{"formula": "Al2Sn2SeS3", "sg": "Fmm2", "xc": "revTPSS", "remark": "doubtful: it includes the strain energy of another functional's geometry", "mixing energy relative to AlSnS₂ and AlSnSe₂ in the I4/mcm structure [meV per atom]": -0.939}